DFT results

RPBE//rev-vdW-DF2 run on reaction AlCl3* → AlCl2* + Cl* on Al-terminated RuAl(100) precovered with 1.9 chd per nm², 1.61 nm² cell, chd: 1,3-cyclohexadiene (remark: the saddle has no imaginary mode on a rigid slab; the clean surface's cell may differ in width; the clean surface's value is doubtful) finished: E_TS(covered) − E_TS(clean), both relative to the gas phase = 0.33 eV
rev-vdW-DF2 run on reaction Co(acac)3* → Co(CH3C(O)CHC(CH2)O)(acac)2* + H* on Si-terminated CoSi2(111) precovered with 6.1 H per nm², 1.49 nm² cell, acac: acetylacetonate (remark: this method missed its lab check on clean surfaces' barriers; any barrier to entering the layer is left out) finished: transition-state level on the energy profile, with the gas-phase reactant as zero = 0.28 eV
r2SCAN+rVV10 run on OH/H-terminated Ge(100)-(2×1) (one of each per dimer, all OH on the same side of the dimer row), gain peak (mostly the twist of CH2 bonded to C and N) in the infrared difference spectrum (after less before, reacting groups only, field normal to the surface, 20 cm-1 line width) of the step O-H* + Hf(NEtMe)4 → O-Hf(NEtMe)3* + HNEtMe, 1.3 nm² surface cell (remark: not checked against measurements; the product may have lower forms) finished: IR band strength gained per cell, quoted for a single line with the same peak height = 7.4 km/mol
PBEsol ΔSCF on r2SCAN+rVV10 geometries run on bare (100) face of TiN, surface Ti atom (bonded to 5 N, and to Cl of the adsorbate; 0.1 Å below the adsorbate-free surface's top heavy atom; one of 3 alike) beside reacted PCl3 (split into Cl2P (on Ti) and Cl (on Ti)), adsorbed at a surface density of 0.86 × 10¹⁴ per cm² (remark: its lab check passed, but had no case like this; its calibration, in a metal, may not carry over; other products may be lower) finished: BE(Ti 2p3/2) relative to the Fermi edge with single-line experimental calibration = 454.93 eV
PBE0-D3(BJ) on r2SCAN+rVV10 geometries run on porous organosilicate glass (SiCOH) with two methyl groups to three Si (modelled as Si27C18O45H54), reaction Si-O + H2S → Si-SH + H-O of one molecule with one Si-O bond, at one 1.62 Å bond picked as typical, with the attacked Si bonded to 3 O and 1 C, and the leaving O to 2 Si at an angle of 141° to the bond (remark: the glass is a bond-switching model) finished: calculated supercell bandgap at the Γ point prior to insertion of the molecule = 7.82 eV, calculated Γ-point electronic gap of the cell in the initial state (molecule in place, not yet reacted) = 6.43 eV, calculated Γ-point band gap of the cell at the transition state = 6.04 eV, calculated Γ-point electronic gap of the cell in the reaction's final state = 6.57 eV
r2SCAN+rVV10 run on amorphous InGaZnO4 with 6.9 OH per nm², band of the wag of CH2 bonded to C and N (mixed with the umbrella of CH3 bonded to C; 2 modes per cell) at the reacting site before the step O-SiH2(NEt2)* + H2O → O-SiH2(OH)* + HNEt2 (earlier: SiH2(NEt2)2 binds at O-H and loses NEt2 as HNEt2), 1.2 nm² cell (remark: such values missed their lab check in r2SCAN+rVV10; one small patch, and a learned potential made the glass) finished: intensity-weighted mean harmonic frequency = 1397 cm^-1, ω_harm (D in place of H) = 1215 cm^-1
r2SCAN+rVV10//rev-vdW-DF2 run on reaction Ti(N(CH3)2)2Cl2* → Ti(N(CH3)2)2Cl* + Cl* on Al-terminated γ-TiAl(110) precovered with 6.6 H per nm², supercell area of 1.37 nm² (remark: the same calculation in rev-vdW-DF2 missed its lab check on clean surfaces' barriers; the energy of spin polarization is rev-vdW-DF2's; counts from the reactant's rearranged layer; the slab's lower magnetic state isn't used) finished: transition-state level on the energy profile, with the gas-phase reactant as zero = -2.19 eV, E_TS(covered) − E_TS(clean), both relative to the gas phase = -0.32 eV
r2SCAN+rVV10 run on wurtzite Al0.67Sc0.33N(0001) capacitor with short-circuited W(110) electrodes, 8 cation planes thick, ordered alloy with zigzag chains of the rarer cation, bcc W strained to fit the film, abrupt single-domain model, with 1/3 N added for each outermost cation at its top interface, polarized toward the top interface (remark: not checked against measurements) finished: bulk-normalized out-of-plane polarization at the film's midplane = 103 %
PW6B95-D3(BJ)//ωB97X-D3(BJ) run on gas-phase ligand exchange W((CH3)3CN)2(N(CH3)2)2 + SiH2Cl2 → W((CH3)3CN)2(N(CH3)2)Cl + SiH2ClN(CH3)2 (remark: not checked against measurements) finished: enthalpy of reaction at 298 K = -48.6 kJ/mol
r2SCAN on HSE06 geometries run on low quartz (silica), zirconium-copper pair (Zr_Si–Cu_i), charge 0, spin 1/2, about C1 symmetry, nucleus: Si with 4 O at 1.59 to 1.62 Å, 4.74 Å from the atom with the most spin (remark: this charge is never the stable one; the isotropic part lacks core polarization) finished: Si-29 contact hyperfine constant = -7.39 MHz, anisotropic HF interaction constant b for ²⁹Si (defined by A∥ = a + 2b) = -0.39 MHz
r2SCAN+rVV10 run on Si(100)-2×1 fully terminated by H–Si–Si–H dimers, reaction Si-H* + SiMe3(NHSiMe3) → Si-NHSiMe3* + SiHMe3 (ligand's swap with surface hydrogen), cell area 1.18 nm² finished: post-reaction bond distance R(Si-N) of the newly formed bond = 1.73 Å
ωB97M-V//ωB97X-D3(BJ) run on gas-phase dissociation Zr(NH2)(NMe2)⁺ → Zr(NH2) + NMe2⁺ (rearranged) (remark: not checked against measurements; a ground state's spin is unsure) finished: energy change on dissociation at 0 K = 3.80 eV
r2SCAN-D4/SMD//B3LYP-D4 with no outer waters and a literature proton hydration energy run on the aqueous equilibrium [Sr(C2H4NO2)(H2O)7]⁺ ⇌ [Sr(C2H4NO2)(OH)(H2O)6] + H⁺, ligand, in any protonation state: glycinate (remark: the same calculation in ωB97M-V/SMD missed its lab check; the method's mean absolute error on like measurements is 4.0 log units) finished: acid dissociation exponent at 25 °C = 16.9
HSE06 run on a Ge vacancy near the interface of pseudomorphic Ge on Si(001), 8.0 Å into the Ge from interface 1, at a site bonded to 4 Ge (remark: one site in one model) finished: total spin moment in charge state -1 = 1 μB, shortest distance between Ge atoms on opposite sides of the vacancy, charge state -1 = 2.78 Å, highest Hirshfeld atomic spin density, on Ge, q = -1 = 0.15 μB
r2SCAN+rVV10//rev-vdW-DF2 run on Si3H8 on Si-terminated NbSi2(10-12) with 3.9 preadsorbed N(CH3)2 per nm², supercell area of 1.53 nm² (remark: the same calculation in rev-vdW-DF2 missed its lab check on clean surfaces; an adsorbed state may be short-lived; it may split as it lands) finished: ΔE_ads (negative for stable adsorption) = -0.44 eV
LAK on r2SCAN geometries run on amorphous In-Zn oxide (In:Zn = 1:1), Zn atom (bonded to 4 O; 2.43 Å from the defect) at an O vacancy with one H 2.3 Å away (charge -1; as H on metal; the missing O was bonded to 1 In and 3 Zn; the metals nearest to the vacant site are In at 1.5 Å, Zn at 1.7 Å, Zn at 1.9 Å, Zn at 2.4 Å and Zn at 3.4 Å) (remark: such values missed their lab check; a learned potential made the glass; it may ionize in a larger cell; metals trap two of the electrons, and in HSE06 such forms are almost never as stable as charge +1) finished: ⁶⁷Zn quadrupole coupling constant (C_Q) = 17.7 MHz
r²SCAN run on magnesium oxide, lead at the magnesium position, defect charge of 0 finished: O Bader charge averaged over 6 atoms located 2.3 Å from the center of the defect = -1.59 e, Mg Bader charge averaged over 9 atoms located 3.0 Å from the center of the defect = 1.67 e, Mg Bader charge averaged over 6 atoms located 4.3 Å from the center of the defect = 1.66 e
HSE06 on r2SCAN+rVV10 geometries run on (Na, Ga)-codoped w-ZnO with Na on 16.7% and Ga on 16.7% of cation sites, zero pressure, one Zn32Na8Ga8O48 SQS (remark: this method missed its lab check) finished: calculated E_gap (counting any defect levels) = 1.84 eV
r²SCAN run on orthorhombic iridium monosilicide (Pnma), iron at the iridium position, chemical-potential range limited by precipitation of the pure elements or by vacancies forming spontaneously, without other compounds as competing phases (remark: not checked against measurements) finished: solution energy of Fe under Ir-rich conditions, relative to bulk Fe = 0.84 eV, solution energy of Fe under Si-rich conditions, relative to bulk Fe = -0.63 eV
r²SCAN run on V_As near the HfO2/GaAs(001) interface (Ga-terminated GaAs), 4.7 Å deep in GaAs, measured from interface 1 (upper cation-terminated (001) face of GaAs against HfO2), 4 Ga neighbours (remark: one site in one model; a metastable level in HSE06; the same calculation in HSE06 missed its lab check) finished: (+1/0) charge transition level above the VBM of GaAs = 0.45 eV
TASK on r2SCAN geometries run on Zn2SnO4 (P4122) with H on 1.56% of the O sites (7.7×10²⁰ cm⁻³), periodic array of neutral dopants, site beside 3 Zn and 1 Sn, at the undoped r2SCAN lattice, site symmetry 1, no spin-orbit coupling (remark: the same calculation in HSE06 missed its lab check) finished: Burstein–Moss shift of the undoped host at the same electron concentration in the rigid-band approximation = 0.881 eV, rigid-band electron optical effective mass of the undoped host at equal carrier density = 0.416 m0, unscreened plasmon energy of the undoped host at matched electron density in the rigid-band approximation (RBA) = 1.60 eV
ωB97M-V/SMD//B3LYP-D4 run on the aqueous cleavage of the Si-Ge bond of Si(OH)F2-GeH3 (a cluster model of SiGe) by F⁻, 3 further explicit waters, etchant at 1 mol/L, associative path (remark: this method missed its lab check) finished: free energy of the pre-reaction complex with respect to the isolated reactants at 25 °C = 16.7 kJ/mol, G(first intermediate, adduct) − G(separated reactants) at 25 °C = -11.4 kJ/mol, ΔG_TS2 relative to the free reactants (Si-Ge breaking, T = 25 °C) = 39.1 kJ/mol, ΔG(separated reactants → Int2) at 25 °C, with the bond cleaved and a new substituent on the central atom = 22.7 kJ/mol, Gibbs free energy change ΔG from the free reactants to the 3rd intermediate (bond broken, central atom bearing a new group) at 25 °C = 36.9 kJ/mol, relative Gibbs energy of the post-reaction complex (25 °C, separated reactants as zero) = -108.5 kJ/mol
transition-state theory on PBEsol with r2SCAN+rVV10's prefactor run on lone Zn ad-atom on Al(110) (remark: the same calculation in r2SCAN+rVV10 missed its lab check on barriers) finished: surface-diffusion hop rate per path, lowest-barrier direction, 25 °C = 1.8e+06 s⁻¹, surface-diffusion hop rate per path, lowest-barrier direction, 100 °C = 3.2e+07 s⁻¹, surface-diffusion hop rate per path, lowest-barrier direction, 250 °C = 8.9e+08 s⁻¹, surface-diffusion hop rate per path, lowest-barrier direction, 400 °C = 5.6e+09 s⁻¹
transition-state theory with Eckart tunneling on ωB97M-V//ωB97X-D3(BJ) run on gas-phase ligand exchange Ni(Me-amd)2 + AlH3 → NiH(Me-amd) + AlH2(Me-amd), Me-amd: N,N'-dimethylacetamidinate (remark: not checked against measurements; in ωB97M-V at 300 °C it's limited by collisions, so only an upper bound; needs a change of spin, so may be far slower; overstated, as the saddle lies below the reactants; the pair may be trapped as a complex) finished: log10 of the high-pressure-limit rate constant (cm³ molecule⁻¹ s⁻¹) for the triplet pathway at 100 °C = -9.4, log10 of the high-pressure-limit rate constant (cm³ molecule⁻¹ s⁻¹) for the triplet pathway at 200 °C = -9.3, log10 of the high-pressure-limit rate constant (cm³ molecule⁻¹ s⁻¹) for the triplet pathway at 300 °C = -9.3, log10 of the high-pressure-limit rate constant (cm³ molecule⁻¹ s⁻¹) for the triplet pathway at 400 °C = -9.2